Simulation summary

DFT-r2SCAN predicts that orthorhombic U2Ge3Si3 (space group Pmmm) has a density of 9.18 g/cm³, an energy above competing phases of 35 meV/atom, a cohesive energy of 4.85 eV/atom and a states at Fermi level of 0.60 per eV per atom.
DFT-r2SCAN predicts that BaB2C6 (space group P6/mmm) has a density of 3.16 g/cm³, a cohesive energy of 6.93 eV/atom and a states at Fermi level of 0.038 per eV per atom.
r2SCAN+rVV10 predicts that rhombohedral La2RhI2 (space group R-3m) has a density of 6.12 g/cm³, a cohesive energy of 4.72 eV/atom and a states at Fermi level of 0.61 per eV per atom.
DFT-r2SCAN gives Hf(SO4)(SeO3) (space group Pmn21) a density of 4.33 g/cm³, an energy above competing phases of 31 meV/atom and a cohesive energy of 5.09 eV/atom.
DFT-PBE gives monoclinic Nd2FeOs3B4 (space group C2) a density of 10.84 g/cm³, an energy above competing phases of 25 meV/atom and a states at Fermi level of 0.50 per eV per atom.
r2SCAN+U+rVV10 gives tetragonal CsCrBrCl2 (space group I4/mcm) a density of 4.06 g/cm³ and an energy above competing phases of 20 meV/atom.
When AcOF (Fm-3m) is measured, the density is 8.28 g/cm³ (298 K). DFT-r2SCAN gives tetragonal actinium oxyfluoride (space group P4/nmm) a density of 8.08 g/cm³, an energy above competing phases of -59 meV/atom and a cohesive energy of 6.55 eV/atom.
DFT-r2SCAN predicts that Sc2NiAl2Si4 (space group I4/mmm) has a density of 3.55 g/cm³, a cohesive energy of 4.54 eV/atom and a states at Fermi level of 0.31 per eV per atom.
r2SCAN+U+rVV10 predicts that orthorhombic W2HI2Br3 (space group Ama2) has a density of 5.55 g/cm³.
When InTeI (monoclinic, P21/c) is measured, the density is 5.07 g/cm³ (experimental density, not X-ray). r2SCAN+rVV10 predicts that trigonal InTeI (space group P3m1) has a density of 5.16 g/cm³, an energy above competing phases of 23 meV/atom and a cohesive energy of 2.71 eV/atom.
DFT-r2SCAN predicts that orthorhombic CsAsO3 (space group Pbcm) has a density of 4.41 g/cm³, an energy above competing phases of 30 meV/atom and a cohesive energy of 4.06 eV/atom.
DFT-r2SCAN gives hexagonal Y3Ni2CuAl3 (space group P-62m) a density of 5.33 g/cm³, an energy above competing phases of 18 meV/atom, a cohesive energy of 4.58 eV/atom and a states at Fermi level of 0.61 per eV per atom.
As measured, Cs2BaI4 (phase not stated) has a density of 4.5 g/cm³ (Eu-doped). DFT-PBE predicts that Cs2BaI4 (space group Imma) has a density of 3.21 g/cm³, an energy above competing phases of 23 meV/atom and a cohesive energy of 2.88 eV/atom.
DFT-r2SCAN predicts that tetragonal LiMnN2 (space group I-42d) has a density of 3.50 g/cm³, an energy above competing phases of 140 meV/atom, a cohesive energy of 4.00 eV/atom and a states at Fermi level of 0.17 per eV per atom.
r2SCAN+rVV10 predicts that monoclinic K5As2O4(N3)3 (space group Cm) has a density of 2.53 g/cm³, an energy above competing phases of 142 meV/atom and a cohesive energy of 4.02 eV/atom.
Experiment gives ZnIn2S4 (layered hexagonal) a density of 4.38 g/cm³. DFT-PBE predicts that orthorhombic ZIS (space group Pbam) has a density of 4.40 g/cm³, an energy above competing phases of 134 meV/atom and a cohesive energy of 3.07 eV/atom.
r2SCAN+rVV10 gives orthorhombic Sr3Fe2O5(OH)2 (space group Cmmm) a density of 4.67 g/cm³, an energy above competing phases of 32 meV/atom and a cohesive energy of 5.13 eV/atom.
DFT-r2SCAN gives cubic Fe3Bi (space group Pm-3m) a density of 10.17 g/cm³, an energy above competing phases of 386 meV/atom, a cohesive energy of 3.68 eV/atom and a states at Fermi level of 0.38 per eV per atom.
DFT-r2SCAN gives orthorhombic HfPdP (space group Pnma) a density of 11.23 g/cm³, an energy above competing phases of 70 meV/atom, a cohesive energy of 5.65 eV/atom and a states at Fermi level of 0.45 per eV per atom.
DFT-r2SCAN gives B19 MoIr (space group Pmma) a density of 16.24 g/cm³, an energy above competing phases of -69 meV/atom, a cohesive energy of 6.72 eV/atom and a states at Fermi level of 0.65 per eV per atom.
DFT-PBE predicts that orthorhombic InAlO3 (space group Pnma) has a density of 6.22 g/cm³, an energy above competing phases of 63 meV/atom and a cohesive energy of 5.23 eV/atom.
DFT-r2SCAN gives tetragonal Li2(BF4)F (space group I4_1/amd) a density of 2.51 g/cm³, an energy above competing phases of 29 meV/atom and a cohesive energy of 4.86 eV/atom.
r2SCAN+rVV10 gives monoclinic Th3O2Te3Cl2 (space group P2_1/m) a density of 7.96 g/cm³, an energy above competing phases of 57 meV/atom and a cohesive energy of 6.05 eV/atom.
DFT-r2SCAN predicts that Li3TaO4 (space group P2/c) has a density of 5.93 g/cm³, an energy above competing phases of -23 meV/atom and a cohesive energy of 5.71 eV/atom.